Simulation summary

Ti3Ru [P4/mmm] by rVV10 → DOS near EF (about ±0.2 eV) 1.285 states/eV per atom, average electron speed at the Fermi level 2.752 10⁵ m/s
BaSrMgPd (11-20) [R3m], 6.9 Å thick by r2SCAN meta-GGA → DOS near EF (about ±0.2 eV) 0.716 states/eV per atom
ZrCoGe [P4/nmm], (100) surface, 7.6 Å film by WC → DOS near EF (about ±0.2 eV) 0.762 states/eV per atom
SrPdSi3 (100) [I4mm], 8.5 Å thick by HSEsol (remark: doubtful) → DOS near EF (about ±0.2 eV) 0.283 states/eV per atom